Computed values

With HSE06, we obtain for CsRbSrSe2O8 in R3m (remark: doubtful: the cell and its end members may not have kept one structure) a ΔH_mix relative to Rb2SrSe2O8 (R-3m) and Cs2SrSe2O8 (R-3m) of 3.138 meV/atom.